r2SCAN+rVV10 predicts that Ag2SbTe (space group P-6m2) has a ρ of 8.02 g/cm³, a formation energy ΔEcp relative to the most competing phases of 134 meV atom⁻¹, a cohesive energy per atom of 2.84 eV atom⁻¹ and a total DOS at the Fermi energy of 0.46 per eV per atom.
HSE06 predicts that Ba₂PbO₃ (space group #14) has a theoretical min. direct gap of 3.54 eV, a ρ of 6.96 g/cm³ and a formation energy ΔEcp relative to the most competing phases of 11 meV atom⁻¹.
HSE06 gives CaY₂O₄ (space group #62) a net magnetic moment μ of 0.00 μ_B/atom.
r2SCAN+U, with HSE06's ε∞ predicts that Co₃Al₂Si₃O₁₂ (space group #230) has a top of the phonon spectrum at Γ with the LO–TO correction applied of 1039 cm-1 and a polar coupling factor 1/ε(∞) − 1/ε(0) of 0.237.
r2SCAN predicts that the NbW₂Mo₈(112̄) surface (space group #12) has a surface energy of 3.44 J/m^2.
PBEsol predicts that the CaMg₄Ir(101) surface (space group #51) has a WF of 3.12 eV.
r2SCAN's bands fitted to HSE06's (with spin-orbit coupling) predicts that Ta₂Pd₃Se₈ (space group #55) has a HSE06 band gap of the underlying bands, including spin–orbit coupling of 1.13 eV.
derived from AMSET without the carriers' screening of phonons (r2SCAN's bands fitted to HSE06's, with spin-orbit coupling), and from the phonons' Boltzmann equation (r2SCAN) predicts that Sc2WO6 (space group P42/mnm) has an n-type zT_max at 900 K with κ_lat extrapolated from 300 K of 0.056.
r2SCAN+rVV10 gives the Li₃ZnF₆(101̄4) surface (space group #146) a surface energy of 0.53 J/m^2.
a fit to the RPA's screening (on r2SCAN's bands) gives dipotassium tritelluride (K₂Te₃) (space group #36) an inverse screening radius of 1.07 Å⁻¹.
r2SCAN gives the (110) surface of L12 Mn3Sb (space group Pm-3m) a WF of 3.74 eV.
Boltzmann equation in r2SCAN+U predicts that AgMn(PO₄)₂ (space group #14) (temperature: 300) has a mean phonon Γ/ω (r2SCAN+U, 300 K) of 1.4 % and a proportion of κ_lat due to intermode phonon tunnelling at room temperature (Boltzmann transport, r²SCAN+U) of 6.70 %.
r2SCAN, for the best-conducting or the mean polarisation gives C49 hafnium digermanide (wavelength: 633, thickness: 10) (remark: above a zero of ε1 at 0.89 eV that is too damped to count) a lowest plasmon energy (best-conducting or mean polarization) of 18.52 eV.
HSE06 predicts that MgBeS₂ (space group #122) has a theoretical min. direct gap of 4.18 eV.
r2SCAN gives Nb₃SbTe₃ (space group #176) a G of 39 GPa and an E-modulus of 99 GPa.
r2SCAN+rVV10 gives the Ba₂ThS₄(111) surface (space group #55) a surface energy of 0.71 J/m^2.
BSE on r2SCAN gives RbSr(CO3)F (space group P-6m2) a linear dichroism at the C 1s absorption edge of 26.60 Mb and an E_CBM − E_peak for the first C K-edge XANES peak (BSE) of 5.5 eV.
phonons alone in r2SCAN, at 300 K predicts that Zr₄Ru (space group #87) has a r2SCAN electron mean free path at room temperature, including any spin-orbit correction of 2.2 nm and a phonon-limited electrical resistivity at room temperature (r2SCAN, including any spin-orbit correction) of 57.76 micro-ohm cm.
r2SCAN predicts that Hf₄MoN₄ (space group #87) has an ωp,mid/ωp,max (principal values) of 1, an integrated solar absorptance A_sol of an optically flat surface of 42 %, a daylight transmittance at a film thickness of 10 nm of 25 %, a −ε1/ε2 at 633 nm of 0.01, a spectral reflectance at 633 nm of 57 % and a reflectance contrast between polarisations at 633 nm of 19 points.
r2SCAN+rVV10 gives Rb₂Rh₃Te₆ (space group #12) a net magnetic moment μ of 0.00 μ_B/atom.
r2SCAN predicts that CaBeGe (space group #187) has a majority-minus-minority spin polarisation of the current of 0.00 %, a lowest plasma frequency ωp along any direction of 2.46 eV, a maximum plasma frequency over all directions of 3.74 eV, a ρλ figure of merit of 23.4 10⁻¹⁶ Ω m², a minimum ρλ over the transport axes of 20.2 10⁻¹⁶ Ω m² and a ρλ along the worst axis of 34.0 10⁻¹⁶ Ω m².
Boltzmann equation in r2SCAN predicts that Ba₃ZnO₄ (space group #167) has a relative coherence contribution to the lattice thermal conductivity at room temperature (BTE, r2SCAN) of 22.30 %, a max-to-min anisotropy ratio of the phonon thermal conductivity at room temperature from r²SCAN BTE calculations of 1.01, a lattice thermal conductivity along the least conductive direction at room temperature (r2SCAN) of 1.89 W/mK, a ⟨Γ/ω⟩ (phonon BTE, r2SCAN, 300 K) of 4.83 % and a r2SCAN BTE lattice thermal conductivity at room temperature, averaged over x, y and z of 1.90 W/mK.
mBJ predicts that BaAg₄Te₃ (space group #63) has a theoretical mBJ band gap indirectness (E_dir − Eg) of 0.00 eV.
r2SCAN gives the In₃O₄(111) surface (space group #227) an E_vac − E_VBM of 4.86 eV.